First-principles data

Au7Cu3 (P4/mmm) by r2SCAN => V/N 16 Å³/atom
Ba4O10Zr3 (I4/mmm) by Boltzmann equation in r²SCAN => r2SCAN BTE coherent share of κ_lat at room temperature 18.03 %, r2SCAN anisotropy ratio (max/min) of the lattice thermal conductivity κ_L at room temperature 1.72, smallest principal value of the lattice thermal conductivity tensor at room temperature calculated with the r²SCAN functional 2.06 W/m-K, mode-averaged phonon linewidth normalized by frequency at room temperature with the r2SCAN meta-GGA 4.6 %, mean κ_lat at room temperature obtained by solving the phonon Boltzmann equation with r2SCAN force constants 3.05 W/m-K
H2HfS (R3m) by r²SCAN+rVV10 => shear modulus 89 GPa, Young's modulus E 217 GPa
AsSc3Te3 (I4132), temperature: 300, grain: 20 by Boltzmann equation in PET-MAD, on a structure that the potential relaxed and DFT didn't (remark: without scattering by electrons) => average lattice thermal conductivity at room temperature from the Boltzmann transport equation with a machine-learned potential 3.31 W/m-K, lattice thermal conductivity (LTC) along the highest-LTC direction, MLFF-based BTE, 300 K 3.31 W/m-K, lattice thermal conductivity along the least conductive direction at room temperature (BTE, machine-learned potential) 3.31 W/m-K, anisotropy factor κ_lat(max)/κ_lat(min) at room temperature from the BTE with MLIP force constants 1.00, directionally averaged lattice thermal conductivity κ_L of the isotopically pure crystal at room temperature from the phonon BTE with an ML potential 3.34 W/m-K, κ_ph(300 K) along a from Boltzmann transport with a machine-learned force field 3.31 W/m-K
GaS (R-3m) by r²SCAN+D4 => K_0 35 GPa [experiment: GaS (P63/mmc): bulk modulus 37 GPa]
AlF4K (P4/mbm) by a fit to the RPA's screening (on r²SCAN's bands) => inverse screening length μ 1.50 Å⁻¹
AlC2Ti3 (P63/mmc) by r²SCAN+rVV10 => hyperbolic window width ΔE 0.00 eV, chroma 4, L* 73, color coordinate a* 2, CIE b* -3, minimum plasma energy over polarizations 1.70 eV
M'-type O4TaTm by r²SCAN+rVV10 => V/N 12 Å³/atom
OPdY3 (Pnma) by r2SCAN => shear modulus 40 GPa, Young's modulus E 105 GPa
BaGaK(0001) slab (P-3m1) by r2SCAN => γ_surf 0.1 J/m²
BaPd2Sb2 (P4/nmm), (100) surface by r2SCAN => vacuum work function 3.8 eV
Zr9Cr4Fe (P63/mmc) by r2SCAN => calculated electronic band gap 0.0 eV
In4Mg7Pr3(100) slab (C2/m) by r²SCAN+rVV10 => vacuum work function 3.1 eV
BiMnO3 (Pnma), (100) surface by r2SCAN => ionization energy 5.1 eV
P2SSc3(010) slab (Immm) by r2SCAN => vacuum work function 3.4 eV
Lu6O12U (R-3), temperature: 300 by HSE06 => maximum directional lattice thermal conductivity κ_lat at room temperature (BTE with HSE06 force constants) 6.46 W/m-K, Tr(κ_L)/3 of the isotope-pure crystal at room temperature from the phonon Boltzmann equation with HSE06 5.33 W/m-K, 4-phonon scattering normalised by total scattering for heat-transporting modes at room temperature (phonon Boltzmann equation, HSE06 hybrid DFT) 15.4 %, thermal-conductivity-weighted median phonon mean free path at room temperature from HSE06 BTE calculations 81.8 nm, HSE06 lattice thermal conductivity in the a direction at room temperature from the phonon BTE 4.77 W/m-K, phononic thermal conductivity κ_ph parallel to the crystallographic b axis at room temperature from the BTE at the HSE06 level 4.77 W/m-K
ordered Mg0.9375Cd0.0625 (P-6m2) by r2SCAN => magnetic moment per atom 0.0 μB/atom
ordered GaSe0.75S0.25 (P63mc), temperature: 900, carriers: electrons, doping: 19 by r2SCAN => μ_e (AMSET, 900 K, second-best axis) 27 cm2/V·s, relative contribution of polar optical phonons to electron scattering in the pure crystal at 900 K 85 %, 1/τ_POP (electrons, pure crystal, 900 K) 131.4 per ps, μ_n from AMSET at 900 K and 10¹⁹ electrons/cm³ 18 cm2/V·s, n-type electrical conductivity from AMSET at a carrier density of 10¹⁹ cm⁻³ and T = 900 K 29 S/cm, maximum n-type power factor along the best axis at 900 K (AMSET) 43.2 μW/(cm K²)
Cu2Al2Te3S (C2) by r2SCAN => V/N 25 Å³/atom
Y4ZnGa3 (Im-3m) by r2SCAN => V/N 23 Å³/atom
O3-NaO2Ti (R-3m) by r²SCAN+DMFT at 600 K with no U on the anions, paramagnetic, from the conductivity under 0.5 eV => plasma energy ħω_p from σ_1(ω) below 0.5 eV in dynamical mean-field theory 2.84 eV
N2O3Zr8 (C2/m) by linear response in r²SCAN => r2SCAN electron-phonon coupling strength 0.33
B2Ir5Sc2Ti (P4/mbm) by r²SCAN+rVV10 => V/N 14 Å³/atom
Mg4MnS5 (I-4) by derived from displacements and Berry phases for the dielectric response (r²SCAN+rVV10) => mean polar phonon frequency 330 cm-1
InGaAsP (R3m), (11-20) surface by r2SCAN => ionization energy 5.3 eV
InS6Sb3 (P21/m) by QSGW with the vertex => bandgap E_g (QSGW + vertex) 1.37 eV, vertex-corrected QSGW direct band gap 1.37 eV
HfTaRe (Imma), (103) surface by r2SCAN => vacuum work function 4.0 eV
CaPtTeO6 (P312), temperature: 300 by Boltzmann equation in the hybrid HSE06 => HSE06-BTE ⟨κ_l⟩ at room temperature 15.83 W/m-K, smallest principal value of the HSE06 BTE lattice thermal conductivity tensor at room temperature 5.11 W/m-K, anisotropy factor κ_lat(max)/κ_lat(min) at room temperature from the BTE with the HSE06 hybrid functional 4.15, mean frequency-normalised phonon linewidth at room temperature from HSE06 Boltzmann transport 0.65 %, relative coherence contribution to the lattice thermal conductivity at room temperature (BTE, HSE06) 0.83 %
AsCaRh6Si3 (P-6m2) by r2SCAN => K_0 201 GPa
AgGaO8S2 (C2/m) by HSE06 => calculated electronic band gap 5.0 eV
Ca2In2O5 (Pnma) by HSE06 => HSE06 lattice thermal conductivity in the a direction at room temperature from the phonon BTE 4.36 W/m-K, phononic thermal conductivity κ_ph parallel to the crystallographic b axis at room temperature from the BTE at the HSE06 level 3.88 W/m-K, lattice part of the thermal conductivity parallel to c at room temperature (Boltzmann transport theory, HSE06 hybrid DFT) 3.75 W/m-K, thermal-conductivity-weighted median phonon mean free path at room temperature from HSE06 BTE calculations 26.9 nm, Tr(κ_L)/3 of the isotope-pure crystal at room temperature from the phonon Boltzmann equation with HSE06 4.03 W/m-K, 4-phonon scattering normalised by total scattering for heat-transporting modes at room temperature (phonon Boltzmann equation, HSE06 hybrid DFT) 6.7 %
TiNbSbO6 (P-1) by r2SCAN => mass density 5.37 g cm⁻³, energy above the lowest-energy combination of other phases 7 meV/atom, cohesive energy per atom 6.05 eV per atom